With r2SCAN, we obtain for B trapped at a vacancy of O in ruthenium dioxide [P4_2/mnm, no. 136] (remark: not checked against measurements; run without spin, though r2SCAN would give the crystal moments) a log10 of the vacancy concentration per host atom required to trap 50% of the B at 100 °C of -2.4, a log10 of the vacancy concentration per host atom required to trap 50% of the B at 400 °C of -1.7 and a log10 of the vacancy concentration per host atom required to trap 50% of the B at 800 °C of -1.3.
Calculations on an O atom (neighbours Zn at 1.90 Å (which has 4 O), Zn at 2.01 Å (4 O), Zn at 2.02 Å (4 O), In at 2.08 Å (5 O); 2.39 Å from the defect) at an O vacancy (charge +2; the missing O was bonded to 2 In and 2 Zn; nearest metals Zn at 2.1 Å, Zn at 2.5 Å, In at 2.5 Å, Zn at 2.9 Å and In at 2.9 Å) in amorphous oxide of In and Zn in the atomic ratio 1:3 with LAK with a full core hole on r2SCAN geometries (remark: such values missed their lab check; a learned potential made the glass; includes a lasting rearrangement of the glass) yield an O K-edge onset energy relative to that of the same atom in the defect-free cell of -0.19 eV and an O K-edge XAS centroid shift vs. the same atom in the defect-free structure of 0.20 eV.
With r2SCAN on r2SCAN+rVV10 geometries, we obtain for a W atom (in F5W; bonded to 5 F, and to O of the surface) of the adsorbed product of the step WF6 → WF5* + F* on adsorbate-free wurtzite-type ZnO(10-10) (coverage 0.75 × 10¹⁴ cm⁻²) (remark: the product may have lower forms; less sure, as electrons probably drifted into a level that the hole pulls down) a Bader charge of W with the core hole (hole charge included) of 3.05 e and a core-hole-induced increase in the adsorbate's Bader electron count (overestimates CT) of 0.81.
Calculations on the band of the W-F stretch of F bonded to W (one mode per cell) at the reacting site after the step WF4* → WF3* + F* (earlier: WF6 dissociates at its bond to F, then the fragment gives F to the face) on bare Ru(0001) (1.0 nm² cell) with rev-vdW-DF2 (remark: the product may have lower forms) yield a mean length of the bonds involved in the stretch of 1.894 Å.
With PBEsol ΔSCF on r2SCAN+rVV10 geometries, we obtain for a Cl atom (in Cl5Si2; bonded to Si; one of 4 alike) of the adsorbed product of the step O-H* + Si2Cl6 → O-Si(SiCl3)Cl2* + HCl (SiCl3 = trichlorosilyl) on hydroxylated cubic bixbyite In2O3(111) (3.4 bridging OH/nm²) (coverage 0.56 × 10¹⁴ cm⁻²) (remark: its lab check passed, but had no case like this; the product may have lower forms) an EB(Cl 2p3/2) (adsorbate-free surface E_vac = 0, calibrated to one experimental line) of 204.03 eV.
With PBEsol, we obtain for the band of the Si-O stretch of OH bonded to Si (mixed with the bend of OH bonded to Si; the highest in wavenumber of 3 such; one mode per cell) at the reacting site after the step O-H* + HfCl4 → O-HfCl3* + HCl on amorphous SiO2 slab bearing 4.1 OH per square nanometer of surface (computational cell 1.5 nm² in area) (remark: not checked against measurements; one small patch, and a learned potential made the glass; the product may have lower forms; rough, from few k-points) an in-plane infrared intensity Ix + Iy per cell of 21 km/mol.
Calculations on an O atom (bonded to 1 In and 2 Ga; 3.09 Å from the defect) at an O vacancy holding one H (charge +1; as H on metal; the missing O was bonded to 3 Ga; nearest metals Ga at 1.7 Å, Ga at 2.0 Å, Ga at 2.3 Å, Ga at 3.3 Å and In at 3.5 Å) in amorphous oxide of In and Ga in the atomic ratio 1:1 with r2SCAN (remark: not checked against measurements; a learned potential made the glass; without the cell's charged background, about 0.2 eV higher per unit of positive charge; with the core hole its sign may differ) yield an initial-state O 1s core-level binding energy shift relative to the O average in the defect-free film of 0.04 eV and an O 1s binding energy shift in the initial-state approximation, relative to the same atom without the defect of -0.07 eV.
With r2SCAN, we obtain for AlCu3 [Pmmn, no. 59] (a < b setting) (remark: not checked against measurements) an area-normalized bulk ballistic conductance G_bal/A along [100] at 300 K of 1.05 ×10¹⁵ S/m².
With ωB97M-V/C-PCM//B3LYP-D4, we obtain for the aqueous cleavage of the Ge-Ge bond of GeH-Ge at a corner of a ten-atom cage cut from germanium and capped with H, as on a (111) face (a cluster model of germanium) by water (pure water, 3 explicit water molecules added, direct reaction, no adduct formed) (remark: this method missed its lab check) a ΔG(separated reactants → reactant complex) at 25 °C of 30.9 kJ mol⁻¹, a G_rel of the intermediate after bond scission and attachment of a new group to the center (25 °C, reference: separated reactants) of 159.9 kJ mol⁻¹, a relative Gibbs energy of TS2 (hydrogen transfer, 25 °C, separated reactants as zero) of 170.5 kJ mol⁻¹ and a Gibbs free energy of the product complex relative to the separated reactants at 25 °C of 68.4 kJ mol⁻¹.
With HSE06 on r2SCAN geometries, we obtain for a recoiling O atom in IGZO (layered Ga/Zn-ordered phase, axes b < a < c, first shell 1 Ga and 3 In, N = 182, 0 K, initial velocity along [1 -0.25 -0.31], 65° from the nearest neighbour bond, O atom 4.5 Å along the track at 0.7 Å impact parameter, one trajectory, recoil energy 13.1 eV) (remark: not checked against measurements; may be off, as a trajectory didn't conserve energy well; may depend on the k-points and the cell's size) a trajectory's peak potential energy above that of the defect-free crystal of 10.79 eV.
With r2SCAN+rVV10, we obtain for a surface N atom (bonded to 3 Ga, and to C of the adsorbate; 0.1 Å below the adsorbate-free surface's top heavy atom) beside intact adsorbed Mo(CO)6 on clean GaN(10-10) (coverage 1.01 × 10¹⁴ cm⁻²) a smallest bond length d(N–Ga) of 1.96 Å, a longest N–Ga bond length of 2.00 Å and a N–C bond length to the adsorbate of 1.38 Å.
Calculations on Hf on Y's site in cubic Y2O3 [Ia-3] (charge 0, spin 1/2, on the Y site with 6 O at a mean 2.28 Å, about C1 symmetry, nucleus: O with 1 Hf at 2.06 Å and 3 Y at 2.30 to 2.37 Å, 2.37 Å from the atom with the most spin) with r2SCAN on HSE06 geometries (remark: in a test radical the isotropic part was over 25% off the all-electron value) yield an isotropic hyperfine parameter a for ¹⁷O of -18.8 MHz and an axial component of the ¹⁷O hyperfine tensor, (A∥ − A_iso)/2 of -3.02 MHz.
With PBEsol ΔSCF on r2SCAN+rVV10 geometries, we obtain for a surface O atom (bonded to Hf, and to Hf of the adsorbate; level with the adsorbate-free surface's top heavy atom) beside the adsorbed product of the step O-H* + O-Hf(OtBu)3* → (O)2Hf(OtBu)2* + tBuOH (earlier: Hf(OtBu)4 binds at O-H and loses OtBu as tBuOH) on hydroxylated monoclinic HfO2(-111), with 2.3 terminal OH and 2.3 bridging OH per nm² (coverage 0.76 per nm²) (remark: its lab check passed, but had no case like this; the product may have lower forms) an EB(O 1s) (adsorbate-free surface E_vac = 0, calibrated to one experimental line) of 534.63 eV and a ΔEB(O 1s) relative to the substrate line of -0.72 eV.
With r2SCAN, we obtain for a vanadium-on-Cu substitution in cuprite cuprous oxide (remark: this charge state isn't settled) a Q_Bader(V), q = 0 of 1.06 e.
With HSE06 on r2SCAN geometries, we obtain for a Ga atom (neighbours O at 1.83, 1.84 and 1.89 Å; H at 1.63 Å; nearest metal In at 2.94 Å; 1.63 Å from the defect) at an O vacancy holding one H (charge 0; as H on metal; the missing O was bonded to 2 In and 1 Ga; nearest metals Ga at 2.0 Å, In at 2.1 Å, In at 2.2 Å, In at 3.2 Å and Zn at 3.3 Å) in a-InGaZnO (In:Ga:Zn = 1:2:1) (remark: not checked against measurements; a learned potential made the glass; it may ionize in a larger cell; this method's Ga and In couplings were 30 to 70% too small in two measured radicals; the isotropic part lacks core polarization; this form is never the stable one in HSE06) an a_iso for ⁶⁹Ga of 407 MHz, a smallest-magnitude ⁶⁹Ga A-tensor principal value of 386 MHz, a principal ⁶⁹Ga HFCC (middle in magnitude) of 388 MHz and a largest-magnitude principal value of the ⁶⁹Ga hyperfine tensor of 446 MHz.
With r2SCAN+rVV10//rev-vdW-DF2, we obtain for Al(CH3)2Cl* + ZrI4* → Al(CH3)2ClI* + ZrI3* on the Al-terminated D023 ZrAl3(110) surface (remark: the same calculation in rev-vdW-DF2 missed its lab check; only an estimate, as no saddle converged) an ETS − EIS, with the reactants adsorbed separately as the initial state of 1.22 eV.
With HSE06, we obtain for Cu on Si's site near the interface of pseudomorphic Si0.75Ge0.25 on Si(001) (2.0 Å into the Si0.75Ge0.25 from interface 1, at a site bonded to 4 Si) (remark: one site in one model) an effective U for charge state 0 of 0.27 eV, an effective U for charge state -1 of 0.50 eV and an effective U for charge state -2 of 0.35 eV.
With optB86b-vdW on r2SCAN geometries, we obtain for the Si_i defect in tungsten [Pm-3n, no. 223] (remark: not checked against measurements) a dissolution energy of Si, referenced to bulk Si of 5.03 eV.
With HSE06, we obtain for Li on Al's site next to O on N's site in wurtzite AlN [P63mc] (charge 0, spin 1/2, about Cs symmetry, nucleus: N with 3 Al at 1.89 Å and 1 Li at 2.35 Å, with the most spin) a site-projected net spin of p character (PAW sphere) of 0.482 electrons.
With harmonic transition-state theory on rev-vdW-DF2, we obtain for the step in which adsorbed NH3 and adsorbed I react to give adsorbed NH2 and adsorbed HI on Co/Si-terminated CoSi2(110) (remark: this method missed its lab check on barriers) a 200 °C forward rate constant per site at unit coverages, log10(k/s⁻¹) of -1.3, a 300 °C forward rate constant per site at unit coverages, log10(k/s⁻¹) of 1.1, a 400 °C forward rate constant per site at unit coverages, log10(k/s⁻¹) of 2.8 and a log10 of the reverse rate coefficient in s⁻¹ per surface site at 300 °C, for unit coverages of the reacting species of 8.5.
With PBEsol on HSE06 geometries, we obtain for Mg on Si's site next to Si on N's site in beta-Si3N4 [P63/m] (charge -2, spin 1/2, on the N site with 3 Si at a mean 1.74 Å, about Cs symmetry, nucleus: N with 2 Si at 1.65 to 1.66 Å and 1 Mg at 1.95 Å, 2.8 Å from the atom with the most spin, mean of 2 alike) a ¹⁴N Fermi contact hyperfine constant of 12.0 MHz, a ¹⁴N dipolar HFCC A_dip (A∥ = A_iso + 2A_dip) of 2.63 MHz, a CQ(¹⁴N) of 1.32 MHz and a spin density integrated over the atom's Voronoi cell of 0.055 electrons.
With r2SCAN, we obtain for the 24 Ga atoms in amorphous oxide of Ga and Zn in the atomic ratio 1:2 (defect-free, melt-quenched sample 3) (remark: not checked against measurements; a learned potential made the glass) an atom-to-atom spread (1σ) of the initial-state Ga 1s shift of 0.35 eV, an initial-state min(EB) − ⟨EB⟩ for Ga 1s of -0.77 eV and a maximum ΔEB(Ga 1s) (initial-state, relative to the atoms' mean) of 0.51 eV.
Calculations on thermal ALD growth of Mo on Mo(110) with Mo((CH3)3CN)2Cl2 in the first half-cycle and Si2H6 in the second (doses: 10 Pa for 2 s then 100 Pa for 10 s, with 5 s purges) with a mean-field microkinetic model on RPBE//rev-vdW-DF2 (worse than guessing on published processes) (remark: this model missed its lab check; the model has no sink for the precursor's carbon, so any that stays limits growth; no growth of Mo, with solid MoSi2 favoured; that may be false, as this functional puts deposition too far uphill) yield a net GPC (Mo, 100 °C) of 0.00 atoms/nm², a net GPC (Mo, 200 °C) of 0.00 atoms/nm², a net GPC (Mo, 300 °C) of 0.00 atoms/nm² and a net GPC (Mo, 400 °C) of 0.00 atoms/nm².
Calculations on Ce-substituted Pca2₁ ZrO2, 6.25% of cation sites (biaxially strained (+2%) (001) film, single Zr30Ce2O64 SQS, coherent polarization reversal through the tetragonal structure) with PBEsol (remark: not checked against measurements; the tetragonal structure is no minimum here, so the path may pass by others) yield a polarization switching barrier of 34.8 meV per formula unit, an energy of the switched state relative to the initial state, with the dopant sites unchanged of 2.4 meV per formula unit and a ferroelectric polarization Ps along c, half of the total reversal 2P_s of 43.9 μC/cm².